DFT results

crystal  system  functional  remark  result
bare Mo(110) surface  band of the antisymmetric Mo-O stretch of O bonded to three Mo (the lower in wavenumber of 2 such; one mode per cell) at the reacting site after the step OH* → O* + H* (earlier: OH is adsorbed alone), 1.1 nm² cell  GGA-PBEsol  not checked against measurements; the product may have lower forms  integrated IR absorption intensity per cell, polarised along the surface normal 0.1 km/mol
(101)-oriented alpha-cristobalite SiO₂ with 4.9 Q3 Si-OH surface sites per nm²  band of the symmetric N-C stretch of CH3 bonded to N (one mode per cell) at the reacting site after the step O-H* + SiMe2(NMe2)2 → O-SiMe2(NMe2)* + HNMe2, 1.6 nm² cell  GGA-PBEsol  not checked against measurements; the product may have lower forms  integrated IR absorption intensity per cell, polarised along the surface normal 45 km/mol
hydrogen-covered 2×1 silicon (001) surface  band of the wag of SiH2 bonded to two Si (one mode per cell) at the reacting site before the step H* + H* → H2(g) (with both atoms from the first of two neighbouring top atoms that aren't dimerised (SiH-H and GeH-H); each site atom also has an outer H), 2.4 nm² cell  r²SCAN+rVV10  not checked against measurements  integrated IR absorption intensity per cell, polarised along the surface normal 0.0 km/mol
bare Ru(0001) surface  band of the symmetric Ru-Si stretch of SiH bonded to three Ru (one mode per cell) at the reacting site before the step SiH3* → SiH2* + H* (earlier: SiH4 dissociates at its bond to H), 1.0 nm² cell  r²SCAN+rVV10  not checked against measurements; other bonds also changed, which the equation doesn't show  integrated IR absorption intensity per cell, polarised along the surface normal 3.5 km/mol
amorphous InGaZnO₄ surface model (OH coverage = 6.9 nm⁻²)  band of the Si-O stretch of O bonded to Ga and Si (mixed with the Ga-O stretch of O bonded to Ga and Si; one mode per cell) at the reacting site before the step O-SiH2(NHtBu)* + H2O → O-SiH2(OH)* + tBuNH2 (earlier: SiH2(NHtBu)2 binds at O-H and loses NHtBu as tBuNH2), 1.2 nm² cell  GGA-PBEsol  not checked against measurements; one small patch, and a learned potential made the glass  integrated IR absorption intensity per cell, polarised along the surface normal 15 km/mol
amorphous HfO₂ surface model (OH coverage = 6.7 nm⁻²)  band of the antisymmetric Hf-O stretch of OH bonded to two Hf (the lower in wavenumber of 2 such; one mode per cell) at the reacting site before the step O-HfCl3* + H2O → O-HfCl2(OH)* + HCl (earlier: HfCl4 binds at O-H and loses Cl as HCl), 1.2 nm² cell  GGA-PBEsol  not checked against measurements; one small patch, and a learned potential made the glass; rough, from few k-points  integrated IR absorption intensity per cell, summed over both in-plane polarisations 50 km/mol
β-Si₃N₄(0001) with surface densities of 6.0 nm⁻² for NH₂ and 6.0 nm⁻² for NH  band of the antisymmetric N-H stretch of weakly hydrogen-bonded NH2 bonded to Hf and Si (mixed with the N-H stretch of weakly hydrogen-bonded NH bonded to two Si; one mode per cell) at the reacting site after the step N-H* + Hf(NMe2)4 → N-Hf(NMe2)3* + HNMe2, 1.5 nm² cell  rev-vdW-DF2  not checked against measurements; the product may have lower forms  integrated IR absorption intensity per cell, polarised along the surface normal 4.0 km/mol